{"compound": "C₁₁H₁₆Ag₄I₄N₄", "space_group": "P2/c", "method": "r²SCAN+rVV10", "average volume of silver atoms by Bader partitioning [Å³]": 21.7, "average volume of carbon atoms by Bader partitioning [Å³]": 9.3, "average volume of nitrogen atoms by Bader partitioning [Å³]": 12.5, "average volume of hydrogen atoms by Bader partitioning [Å³]": 6.6, "average volume of iodine atoms by Bader partitioning [Å³]": 44.3}
{"compound": "Ag₂Sn₃Br₈", "space_group": "C2/m", "method": "r²SCAN+rVV10", "average volume of silver atoms by Bader partitioning [Å³]": 22.3, "average volume of tin atoms by Bader partitioning [Å³]": 23.7, "average volume of bromine atoms by Bader partitioning [Å³]": 36.8}
{"compound": "HgGa₂Se₂", "space_group": "R3̄m", "method": "r²SCAN+rVV10", "average volume of mercury atoms by Bader partitioning [Å³]": 37.3, "average volume of gallium atoms by Bader partitioning [Å³]": 17.1, "average volume of selenium atoms by Bader partitioning [Å³]": 30.2}
{"compound": "Zr3RhN", "space_group": "Cmcm", "method": "r2SCAN", "average volume of zirconium atoms by Bader partitioning [Å³]": 15.0, "average volume of rhodium atoms by Bader partitioning [Å³]": 26.6, "average volume of nitrogen atoms by Bader partitioning [Å³]": 12.7}
{"compound": "Co6Ge2P", "space_group": "P-62m", "method": "r2SCAN", "average volume of cobalt atoms by Bader partitioning [Å³]": 10.7, "average volume of germanium atoms by Bader partitioning [Å³]": 13.5, "average volume of phosphorus atoms by Bader partitioning [Å³]": 12.0}
{"compound": "Sr₂InVO₆", "space_group": "Fm3̄m", "method": "r2SCAN", "average volume of strontium atoms by Bader partitioning [Å³]": 16.2, "average volume of indium atoms by Bader partitioning [Å³]": 10.5, "average volume of vanadium atoms by Bader partitioning [Å³]": 6.0, "average volume of oxygen atoms by Bader partitioning [Å³]": 12.8}
{"compound": "MgZn14Ga", "space_group": "Amm2", "method": "r2SCAN", "average volume of magnesium atoms by Bader partitioning [Å³]": 5.7, "average volume of zinc atoms by Bader partitioning [Å³]": 15.2, "average volume of gallium atoms by Bader partitioning [Å³]": 19.4}
{"compound": "NbCrGaC", "space_group": "P3̄m1", "method": "r2SCAN", "average volume of niobium atoms by Bader partitioning [Å³]": 13.6, "average volume of chromium atoms by Bader partitioning [Å³]": 10.0, "average volume of gallium atoms by Bader partitioning [Å³]": 19.1, "average volume of carbon atoms by Bader partitioning [Å³]": 10.8}
{"compound": "SrMg2Cu", "space_group": "Cmcm", "method": "r2SCAN", "average volume of strontium atoms by Bader partitioning [Å³]": 22.5, "average volume of magnesium atoms by Bader partitioning [Å³]": 17.1, "average volume of copper atoms by Bader partitioning [Å³]": 44.1}
{"compound": "CsAu (cesium auride)", "space_group": "Cmcm", "method": "r2SCAN", "average volume of cesium atoms by Bader partitioning [Å³]": 40.0, "average volume of gold atoms by Bader partitioning [Å³]": 39.7}
{"compound": "Pd₈Au₂Al", "space_group": "C2/m", "method": "r2SCAN", "average volume of palladium atoms by Bader partitioning [Å³]": 15.8, "average volume of gold atoms by Bader partitioning [Å³]": 17.2, "average volume of aluminum atoms by Bader partitioning [Å³]": 6.9}
{"compound": "Cs₂PtTeSe", "space_group": "Imm2", "method": "r²SCAN+rVV10", "average volume of cesium atoms by Bader partitioning [Å³]": 37.1, "average volume of platinum atoms by Bader partitioning [Å³]": 27.1, "average volume of tellurium atoms by Bader partitioning [Å³]": 38.5, "average volume of selenium atoms by Bader partitioning [Å³]": 32.7}
{"compound": "VW₂Mn₅B₂", "space_group": "P4/mbm", "method": "r2SCAN", "average volume of vanadium atoms by Bader partitioning [Å³]": 9.5, "average volume of tungsten atoms by Bader partitioning [Å³]": 14.4, "average volume of manganese atoms by Bader partitioning [Å³]": 10.5, "average volume of boron atoms by Bader partitioning [Å³]": 8.2}
{"compound": "LaMnPt₂", "space_group": "R3̄m", "method": "r2SCAN", "average volume of lanthanum atoms by Bader partitioning [Å³]": 21.2, "average volume of manganese atoms by Bader partitioning [Å³]": 13.0, "average volume of platinum atoms by Bader partitioning [Å³]": 25.2}
{"compound": "Rb₂PuZrTe₄", "space_group": "P2/m", "method": "r²SCAN+rVV10", "average volume of rubidium atoms by Bader partitioning [Å³]": 29.4, "average volume of plutonium atoms by Bader partitioning [Å³]": 23.4, "average volume of zirconium atoms by Bader partitioning [Å³]": 16.8, "average volume of tellurium atoms by Bader partitioning [Å³]": 46.4}
{"compound": "CoV₂O₆ (cobalt metavanadate)", "space_group": "P2₁/c", "method": "r²SCAN+U", "average volume of cobalt atoms by Bader partitioning [Å³]": 8.6, "average volume of vanadium atoms by Bader partitioning [Å³]": 6.5, "average volume of oxygen atoms by Bader partitioning [Å³]": 11.9}
{"compound": "Rb₂LiYAt₆", "space_group": "Fm3̄m", "method": "r²SCAN+rVV10", "average volume of rubidium atoms by Bader partitioning [Å³]": 35.2, "average volume of lithium atoms by Bader partitioning [Å³]": 4.1, "average volume of yttrium atoms by Bader partitioning [Å³]": 16.3, "average volume of astatine atoms by Bader partitioning [Å³]": 59.4}
{"compound": "Ba₂H₂O", "space_group": "Ibam", "method": "r²SCAN+rVV10", "average volume of barium atoms by Bader partitioning [Å³]": 30.3, "average volume of oxygen atoms by Bader partitioning [Å³]": 20.1, "average volume of hydrogen atoms by Bader partitioning [Å³]": 18.7}
{"compound": "RbIO₂Cl₂", "space_group": "Cmcm", "method": "r²SCAN+rVV10", "average volume of rubidium atoms by Bader partitioning [Å³]": 27.2, "average volume of iodine atoms by Bader partitioning [Å³]": 18.9, "average volume of chlorine atoms by Bader partitioning [Å³]": 35.2, "average volume of oxygen atoms by Bader partitioning [Å³]": 18.8}
{"compound": "Y₃ScO₆", "space_group": "Cmc2₁", "method": "r2SCAN", "average volume of yttrium atoms by Bader partitioning [Å³]": 12.4, "average volume of scandium atoms by Bader partitioning [Å³]": 9.5, "average volume of oxygen atoms by Bader partitioning [Å³]": 14.7}
{"compound": "Ni6InSb", "space_group": "Pmm2", "method": "r2SCAN", "average volume of nickel atoms by Bader partitioning [Å³]": 11.6, "average volume of indium atoms by Bader partitioning [Å³]": 14.4, "average volume of antimony atoms by Bader partitioning [Å³]": 16.4}
{"compound": "FeAsO4", "space_group": "Imma", "method": "r²SCAN+U", "average volume of iron atoms by Bader partitioning [Å³]": 7.6, "average volume of arsenic atoms by Bader partitioning [Å³]": 7.7, "average volume of oxygen atoms by Bader partitioning [Å³]": 15.0}
{"compound": "Cs2RbNpF8", "space_group": "I-4m2", "method": "r²SCAN+U", "average volume of cesium atoms by Bader partitioning [Å³]": 34.9, "average volume of rubidium atoms by Bader partitioning [Å³]": 26.8, "average volume of neptunium atoms by Bader partitioning [Å³]": 14.2, "average volume of fluorine atoms by Bader partitioning [Å³]": 15.7}
{"compound": "AgIrTeO₆", "space_group": "P3̄1c", "method": "r2SCAN", "average volume of silver atoms by Bader partitioning [Å³]": 17.1, "average volume of iridium atoms by Bader partitioning [Å³]": 11.7, "average volume of tellurium atoms by Bader partitioning [Å³]": 9.3, "average volume of oxygen atoms by Bader partitioning [Å³]": 13.0}
{"compound": "VCo₂Zn", "space_group": "Fm3̄m", "method": "r2SCAN", "average volume of vanadium atoms by Bader partitioning [Å³]": 9.7, "average volume of cobalt atoms by Bader partitioning [Å³]": 12.7, "average volume of zinc atoms by Bader partitioning [Å³]": 11.4}
{"compound": "Cs₇Fe₂O₈", "space_group": "P2₁/c", "method": "r²SCAN+U", "average volume of cesium atoms by Bader partitioning [Å³]": 34.2, "average volume of iron atoms by Bader partitioning [Å³]": 8.7, "average volume of oxygen atoms by Bader partitioning [Å³]": 17.8}
{"compound": "YMg₉Au₃", "space_group": "C2/m", "method": "r2SCAN", "average volume of yttrium atoms by Bader partitioning [Å³]": 20.9, "average volume of magnesium atoms by Bader partitioning [Å³]": 10.1, "average volume of gold atoms by Bader partitioning [Å³]": 50.9}
{"compound": "Fr₆IBr₅", "space_group": "C2/m", "method": "r²SCAN+rVV10", "average volume of francium atoms by Bader partitioning [Å³]": 46.6, "average volume of iodine atoms by Bader partitioning [Å³]": 61.4, "average volume of bromine atoms by Bader partitioning [Å³]": 49.0}
{"compound": "Sc4PdCu2In", "space_group": "R-3m", "method": "r2SCAN", "average volume of scandium atoms by Bader partitioning [Å³]": 11.8, "average volume of palladium atoms by Bader partitioning [Å³]": 28.3, "average volume of copper atoms by Bader partitioning [Å³]": 22.3, "average volume of indium atoms by Bader partitioning [Å³]": 28.6}
{"compound": "MgNiIn₃", "space_group": "P2₁/m", "method": "r2SCAN", "average volume of magnesium atoms by Bader partitioning [Å³]": 8.6, "average volume of nickel atoms by Bader partitioning [Å³]": 18.6, "average volume of indium atoms by Bader partitioning [Å³]": 25.7}
{"compound": "Ti₂Pt₂GeSi", "space_group": "Pm", "method": "r2SCAN", "average volume of titanium atoms by Bader partitioning [Å³]": 10.1, "average volume of platinum atoms by Bader partitioning [Å³]": 24.6, "average volume of germanium atoms by Bader partitioning [Å³]": 17.9, "average volume of silicon atoms by Bader partitioning [Å³]": 15.7}
{"compound": "Rh₆Zn₂B", "space_group": "Fm3̄m", "method": "r2SCAN", "average volume of rhodium atoms by Bader partitioning [Å³]": 15.3, "average volume of zinc atoms by Bader partitioning [Å³]": 11.0, "average volume of boron atoms by Bader partitioning [Å³]": 5.2}